{"formula": "the reactant complex of the gas-phase protolysis W(OH)3F3 + H2O → W(OH)4F2 + HF", "case": "singlet", "xc": "r2SCAN-D4//ωB97X-D3(BJ)", "remark": "not checked against measurements", "enthalpy at 298 K relative to the separated reactants [kJ/mol]": -43.0}
{"formula": "gas-phase ligand exchange between GaHF2 and AlH3 to form GaH2F and AlH2F", "xc": "ωB97X-D3(BJ)", "Ga-H distance (new bond in the first product) [Å]": 1.55, "Ga-H Mayer bond order (new bond in the first product)": 0.96, "Hirshfeld charge on the Ga in the first product [e]": 0.54, "Al-F distance (new bond in the second product) [Å]": 1.66, "Al-F Mayer bond order (new bond in the second product)": 1.08, "Hirshfeld charge on the Al in the second product [e]": 0.61}
{"formula": "bare Mo(110)", "case": "band of the symmetric Mo-C stretch of CH bonded to two C and three Mo (mixed with the Mo-C stretch of C bonded to three C and Mo; one mode per cell) at the reacting site after the step Pt(MeCp)Me3 → Pt(MeCp)Me2* + Me*, 1.1 nm² cell", "xc": "rev-vdW-DF2", "remark": "not checked against measurements; other bonds also changed, which the equation doesn't show; the product may have lower forms", "infrared intensity (per cell, field normal to the surface) [km/mol]": 0.2}
{"formula": "zinc-blende aluminum antimonide", "case": "Au at the Al position", "xc": "hybrid DFT (HSE06)", "remark": "this charge state isn't settled", "distance from the Au atom to its nearest neighbour, Sb (charge +1) [Å]": 2.65, "displacement of the Au atom from the lattice site (charge +1) [Å]": 0.11}
{"formula": "formation of Nb(SiH3NC(CH3)3)(N(CH3)2)3(SiH3) from Nb((CH3)3CN)(N(CH3)2)3 and Si2H6 in the gas phase", "xc": "ωB97X-D3(BJ)", "Si-Si distance (broken bond, in the product) [Å]": 4.22, "Si-Si Mayer bond order (broken bond, in the product)": 0.00, "Nb-Si distance (new bond in the product) [Å]": 2.61, "Nb-Si Mayer bond order (new bond in the product)": 0.97, "Si-N distance (new bond in the product) [Å]": 1.73, "Si-N Mayer bond order (new bond in the product)": 0.98}
{"formula": "C_O-H complex near the amorphous Al2O3/bixbyite In2O3(001) interface", "case": "in the amorphous Al2O3, 0.4 Å away from interface 1", "xc": "hybrid DFT (HSE06)", "remark": "one site in one model; a metastable level; the defect moves or rebonds away from this site; includes a wider rearrangement of the stack; this method missed its lab check", "transition level above valence band of bixbyite In2O3 (+4/+3) [eV]": 1.88}
{"formula": "thermal ALD of MoSi2 by sequential MoO2Cl2 and then SiH4 exposures on Mo/Si-terminated tetragonal-phase MoSi2(110)", "case": "doses: 10 Pa for 2 s then 100 Pa for 10 s, with 5 s purges", "xc": "a mean-field microkinetic model on rev-vdW-DF2 (worse than guessing on published processes)", "remark": "this model missed its lab check; some by-products' volatility is assumed; no growth of MoSi2, with solid SiO2 favoured; that may be false, as this functional puts deposition too far uphill", "net Mo growth per cycle (100 °C) [atoms/nm²]": 0.00, "net Si growth per cycle (100 °C) [atoms/nm²]": 0.00, "net Mo growth per cycle (300 °C) [atoms/nm²]": 0.00, "net Si growth per cycle (300 °C) [atoms/nm²]": 0.00, "net Mo growth per cycle (400 °C) [atoms/nm²]": 0.00, "net Si growth per cycle (400 °C) [atoms/nm²]": 0.00}
{"formula": "Ni", "sg": "Fm-3m", "case": "free-standing 0.52 nm thick (100) film, 3 atomic layers, 300 K, current along [011]", "xc": "DFT (PBEsol)", "remark": "not checked against measurements", "ballistic conductance per width [G₀/nm]": 12.1, "ballistic conductance per cross-sectional area [×10¹⁵ S/m²]": 1.80, "ratio to the bulk's ballistic conductance per area": 0.946, "ratio to the bulk's conductivity (at the same constant relaxation time)": 0.964, "share of the ballistic conductance in the majority spin channel [%]": 32}
{"formula": "amorphous In-Ga-O with In:Ga = 1:1", "case": "O atom (bonded to 1 In and 2 Ga at 1.90 to 2.13 Å), sample 8, generated by quenching, no defect introduced", "xc": "HSE06 on r2SCAN geometries", "remark": "such values missed their lab check; a learned potential made the glass", "quadrupole coupling C_Q of ¹⁷O [MHz]": 4.49}
{"formula": "Ge(OH)3-SiH3 cluster model of SiGe at the second transition state of Ge–Si cleavage by HF(aq) with H3O⁺(aq)", "case": "3 further explicit waters, etchant at 1 mol/L, its parts already together, associative path; at this point: Ge-Si breaks and 3 H transfers", "xc": "ωB97M-V/SMD//B3LYP-D4", "Ge-Si Wiberg bond order (bond to the leaving group)": 0.12, "intrinsic atomic orbital charge on the central Ge [e]": 1.82, "intrinsic atomic orbital charge on the leaving Si [e]": -0.23}
{"formula": "amorphous In-Ga-Zn oxide (In:Ga:Zn = 10:1:1)", "case": "O atom (bonded to 1 In, 1 Ga and 1 Zn; 2.85 Å from the defect) at interstitial H (charge -1; as a hydroxyl; nearest metals Ga at 2.5 Å, In at 2.7 Å, In at 2.9 Å, In at 2.9 Å and In at 2.9 Å)", "xc": "DFT (r2SCAN)", "remark": "not checked against measurements; a learned potential made the glass; metals trap two of the electrons, and in HSE06 such forms are almost never as stable as charge +1; without the cell's charged background, about 0.2 eV higher per unit of positive charge; with the core hole its sign may differ", "initial-state O 1s binding-energy shift (relative to its element's mean in the defect-free film) [eV]": -0.95, "initial-state O 1s binding-energy shift (relative to the same atom without the defect) [eV]": -0.30}
{"formula": "wurtzite AlN", "sg": "P63mc", "case": "Si on Al's site next to a vacancy of Al, net spin 2 μB at charge 0 and 1 μB at charge -1", "xc": "DD-r2SCAN + one-dimensional multiphonon theory with HSE06 coupling", "remark": "from an extrapolated curve; other routes probably dominate; such values missed their lab check badly, and real capture can be far faster", "direct multiphonon capture cross-section at 300 K (hole capture at charge -1) [cm²]": 1.3e-21}
{"formula": "baddeleyite (zirconia)", "case": "defect pair of Nb at the Zr position and La at the Zr position, defect charge of 0", "xc": "DFT (r2SCAN)", "remark": "such values missed their lab check", "initial-state O 1s binding-energy shift from the perfect crystal (one atom 0.7 Å from the defect's centre) [eV]": 0.32, "initial-state O 1s binding-energy shift from the perfect crystal (one atom 2.4 Å from the defect's centre) [eV]": 0.28, "initial-state O 1s binding-energy shift from the perfect crystal (one atom 2.5 Å from the defect's centre) [eV]": -0.28, "initial-state O 1s binding-energy shift from the perfect crystal (one atom 2.6 Å from the defect's centre) [eV]": -0.23, "initial-state O 1s binding-energy shift from the perfect crystal (one atom 2.9 Å from the defect's centre, the lower in value of 2 sorts there) [eV]": 0.09, "initial-state O 1s binding-energy shift from the perfect crystal (one atom 2.9 Å from the defect's centre, the higher in value of 2 sorts there) [eV]": 0.59}
{"formula": "hydroxylated wurtzite ZnO(0001), with 5.6 bridging OH per nm²", "case": "O atom (bonded to C, and to Zn of the surface; accepting an H bond from O) of intact adsorbed CO, coverage 0.92 per nm²", "xc": "r2SCAN on r2SCAN+rVV10 geometries", "remark": "the slab has an unscreened polarization field; a bond of the surface opens", "Bader charge of O (ground state) [e]": -1.26, "Bader charge of O (with the core hole, counting its charge) [e]": -0.75, "adsorbate's gain of Bader electrons with the core hole (which overstates the charge transfer)": 0.52}
{"formula": "*(CH3)3CNH2 → *CH3C(CH2)(CH3)NH2 + *H on CH2CHCH2*-precovered Ru(0001), 2.9 CH2CHCH2* nm⁻²", "case": "slab cell with a surface area of 1.02 nm²", "xc": "harmonic transition-state theory on r2SCAN+rVV10//rev-vdW-DF2", "remark": "the same calculation in rev-vdW-DF2 missed its lab check on clean surfaces' barriers; any barrier to entering the layer is left out; may be too fast, as any rise to the separated fragments isn't counted", "log10 of the reaction probability per collision from the gas (300 °C, if the layer doesn't block it)": -0.3}
{"formula": "hexagonal TaN (tantalum nitride)", "sg": "P-6m2", "case": "vacancy-assisted Ir migration, substituting for Ta, as a complex with a vacant Ta site", "xc": "PBEsol on r2SCAN geometries", "remark": "not checked against measurements; activation energies built on it missed their lab check", "migration barrier (within the (001) plane) [eV]": 4.24, "upper bound on the migration barrier (in all three dimensions) [eV]": 4.83, "top of the highest hop in which the guest moves (above the lowest guest-vacancy pair) [eV]": 3.72}
{"formula": "isolated slab with 8 metal-atom layers built from bulk ferroelectric Pca21 Hf0.5Zr0.5O2 in the (011) orientation", "case": "polar axis: c, cation order: alternating Hf/Zr planes, cell: 1×2 (75 Å²), adsorbates per cell: 3 OH⁻ (positive face) and 3 H⁺ (negative face)", "xc": "r2SCAN+rVV10", "remark": "not checked against measurements; it may have no barrier to the lower form; only metastable", "mean bond length of OH bound to 2 cations (at the polarization's positive face) [Å]": 2.20, "mean Bader charge of OH bound to 2 cations (at the polarization's positive face) [e]": -0.71}
{"formula": "first intermediate (INT1) of the GeH(SiH3)2-OH + HF2⁻ reaction in water (Ge–O bond cleavage, cluster model of SiGe)", "case": "3 further explicit waters, etchant at 1 mol/L, associative path; at this point: adduct", "xc": "B3LYP-D4/C-PCM", "Ge-O distance (bond to the leaving group) [Å]": 1.968, "Ge-F distance (new bond) [Å]": 2.290, "angle between the new bond and the bond to the leaving group [degrees]": 178}
{"formula": "cubic LiF (lithium fluoride)", "sg": "Fm-3m", "case": "[110] tensile deformation with full transverse and shear relaxation", "xc": "DFT (r2SCAN)", "transverse strain (perpendicular to the load and to [001], at 1% tensile strain) [%]": -0.1, "transverse strain (perpendicular to the load and to [001], at 2.5% tensile strain) [%]": -0.2, "transverse strain (perpendicular to the load and to [001], at 5% tensile strain) [%]": -0.3, "transverse strain (perpendicular to the load and to [001], at 7.5% tensile strain) [%]": -0.3, "transverse strain (perpendicular to the load and to [001], at 10% tensile strain) [%]": -0.2, "transverse strain (perpendicular to the load and to [001], at 12.5% tensile strain) [%]": 0.0}
{"formula": "Si vacancy near the 4H-SiC/nitrided SiO2 interface, polar faces", "case": "0.6 Å into the 4H-SiC from interface 1, the Si face, (0001), of 4H-SiC against nitrided SiO2, at a site bonded to 3 C + 1 N", "xc": "hybrid DFT (HSE06)", "remark": "one site in one model", "net spin moment (charge state -3) [μB]": 1, "shortest distance across the vacancy, C-C (charge state -3) [Å]": 3.30, "largest Hirshfeld spin of one atom, on C (charge state -3) [μB]": 0.55}
{"formula": "bixbyite yttrium oxide", "case": "Y vacancy, 6-fold O-coordinated Y site, mean distance 2.28 Å, total magnetic moment 3 μB for q = +2 and 2 μB for q = +1", "xc": "DD-r2SCAN", "remark": "the spin is unsure; such values missed their lab check", "relaxation energy (charge +2, from the geometry of charge +1) [eV]": 1.33, "Huang Rhys factor (charge +2, from the geometry of charge +1)": 34, "effective phonon energy (charge +2, along the +2/+1 configuration coordinate) [meV]": 34, "relaxation energy (charge +1, from the geometry of charge +2) [eV]": 1.40, "Huang Rhys factor (charge +1, from the geometry of charge +2)": 34, "effective phonon energy (charge +1, along the +2/+1 configuration coordinate) [meV]": 37}
{"formula": "clean monoclinic HfO2(-111) surface", "case": "one impact of a neutral 25 eV Ar atom, angle of incidence 30° (normal = 0°), 0.55 Å from Hf 1.2 Å below the top and 1.68 Å from O 0.6 Å below the top, 0 K, frame of highest force on the projectile", "xc": "r2SCAN molecular dynamics", "remark": "one trajectory, not a mean", "force on the projectile [eV/Å]": 66.1, "distance from the projectile to the nearest Hf atom [Å]": 1.60, "depth of the projectile (below the host's highest atom, negative above it) [Å]": -0.24, "kinetic energy of the projectile [eV]": 3.42}
{"formula": "gaseous ZrF4(AsH3)", "case": "name: (arsine)tetrafluorozirconium", "xc": "G0W0@ωB97X-D3(BJ)//ωB97X-D3(BJ)", "remark": "not checked against measurements", "binding energy of occupied level 7 (counted from the highest, with levels of like energy grouped) [eV]": 22.0, "binding energy of occupied level 8 (counted from the highest, with levels of like energy grouped) [eV]": 35.0, "binding energy of occupied level 9 (counted from the highest, with levels of like energy grouped) [eV]": 35.9, "binding energy of occupied level 10 (counted from the highest, with levels of like energy grouped) [eV]": 40.0}
{"formula": "amorphous Ga-Zn oxide (Ga:Zn = 1:2)", "case": "O atom (neighbours Ga at 1.93 Å (which has 4 O), Ga at 1.97 Å (4 O), Zn at 2.05 Å (4 O), Ga at 2.08 Å (4 O); 2.69 Å from the defect) at an O vacancy (charge +2; the missing O was bonded to 2 Ga and 2 Zn; nearest metals Ga at 2.1 Å, Zn at 2.4 Å, Zn at 2.8 Å, Ga at 3.0 Å and Zn at 3.4 Å), 1 eV broadening, energy scale calibrated to ZnO's measured peak", "xc": "r2SCAN with a full core hole", "remark": "not checked against measurements; a learned potential made the glass; includes a lasting rearrangement of the glass", "peak cross-section of the O K-edge absorption (1st of 3 peaks) [Mb]": 1.51, "peak cross-section of the O K-edge absorption (2nd of 3 peaks) [Mb]": 1.21, "peak cross-section of the O K-edge absorption (3rd of 3 peaks) [Mb]": 0.42}
{"formula": "reaction Ti(CH3)Cl3* + SiCl3* → Ti(CH3)Cl2* + SiCl4* on the Si/Ti-terminated Ti5Si3(0001) surface", "xc": "RPBE//rev-vdW-DF2", "remark": "this method puts whole depositions too far uphill; the program warned about an electronic state", "reaction energy (each species adsorbed separately) [eV]": 0.57}
{"formula": "breaking of the Si-O bond of Si(NH2)3-OSiH3 by HF together with H3PO4 in water (silicon oxynitride cluster model)", "case": "3 additional explicit water molecules, 1 M preassociated etchant, associative pathway", "xc": "LC-ωPBE-D3(BJ)/SMD//B3LYP-D4", "remark": "this method missed its lab check", "Gibbs energy of the reactant complex relative to the separated reactants (25 °C) [kJ/mol]": -14.8, "Gibbs energy of the first transition state relative to the separated reactants (Si-F forms and H transfer, 25 °C) [kJ/mol]": -5.0, "Gibbs energy of the first intermediate relative to the separated reactants (adduct, 25 °C) [kJ/mol]": -63.2, "Gibbs energy of the second transition state relative to the separated reactants (H transfer, 25 °C) [kJ/mol]": -63.6, "Gibbs energy of the second intermediate relative to the separated reactants (adduct, 25 °C) [kJ/mol]": -88.4, "Gibbs energy of the third intermediate relative to the separated reactants (adduct, 25 °C) [kJ/mol]": -62.8}
{"formula": "5-fold site of α-AlF3(01-12)", "case": "ligand transfer F* + AlCl(CH3)2 → Cl* + AlF(CH3)2, which hands Cl to a top Al atom (originally bonded to 5 F; already with 2 Cl in place of as many F), 1.92 nm² slab cell", "xc": "RPBE//r2SCAN+rVV10", "remark": "not checked against measurements; other bonds change too; the ligand ends on another atom", "reaction energy (from the separated reactants to the separated products) [eV]": 0.82, "desorption energy of the gaseous product [eV]": -0.23}
{"formula": "rhombohedral perovskite lanthanum aluminate", "case": "Pd at the Al position", "xc": "r2SCAN with HSE06 band edges", "zero phonon line (hole capture at charge 0) [eV]": 2.86, "relaxation energy (hole capture at charge 0) [eV]": 1.16, "mean phonon energy (hole capture at charge 0) [meV]": 69, "lower bound on the Huang Rhys factor (hole capture at charge 0)": 17.0, "classical barrier to nonradiative capture (hole capture at charge 0) [eV]": 0.61, "emission width at 300 K (hole capture at charge 0) [eV]": 0.71}
{"formula": "PF3 adsorbed on (110)-oriented, Al/Rh-terminated RhAl after prior adsorption of 7.9 P atoms per nm²", "case": "slab cell with a surface area of 1.01 nm²", "xc": "rev-vdW-DF2", "remark": "this method missed its lab check on clean surfaces; the layer has a lower arrangement that the search missed; the search may have missed a lower arrangement of the layer; it binds differently on the clean surface", "change in adsorption energy from the clean surface (positive if weaker) [eV]": 1.34}
{"formula": "amorphous In-Zn-O with In:Zn = 1:2", "case": "Zn atom (bonded to 5 O; to 6 O without the defect; 2.33 Å from the defect) at an O vacancy (charge 0; the missing O was bonded to 4 Zn; nearest metals Zn at 1.4 Å, Zn at 1.6 Å, Zn at 1.7 Å, Zn at 2.3 Å and Zn at 3.1 Å)", "xc": "DFT (r2SCAN)", "remark": "such values missed their lab check; a learned potential made the glass; the sign means little, as η is near 1", "quadrupole coupling C_Q of ⁶⁷Zn [MHz]": -15.3, "field-gradient asymmetry η": 0.93}
{"formula": "SiHCl3 adsorbed on OH/H2O-terminated GaN(0001), 3 OH and 1 H2O per 4 top Ga atoms", "case": "coverage 0.95 × 10¹⁴ cm⁻², molecular state", "xc": "rev-vdW-DF2//r2SCAN+rVV10", "remark": "not checked against measurements; the slab has an unscreened polarization field; the surface is metastable, as it has a lower form; at best metastable, as a reacted form is lower in r2SCAN+rVV10", "adsorption energy (negative if bound) [eV]": -0.34}
{"formula": "amorphous In-Ga-O with In:Ga = 1:5", "case": "O atom (neighbours Ga at 1.89 Å (which has 5 O), Ga at 1.95 Å (6 O), Ga at 2.02 Å (5 O)), quenched structure 8, no defects, broadening of 1 eV, energy axis shifted so the ZnO peak matches experiment", "xc": "r2SCAN with a full core hole", "remark": "not checked against measurements; a learned potential made the glass", "peak cross-section of the O K-edge absorption (1st of 4 peaks) [Mb]": 1.09, "peak cross-section of the O K-edge absorption (2nd of 4 peaks) [Mb]": 0.78, "peak cross-section of the O K-edge absorption (3rd of 4 peaks) [Mb]": 0.68, "peak cross-section of the O K-edge absorption (4th of 4 peaks) [Mb]": 0.48}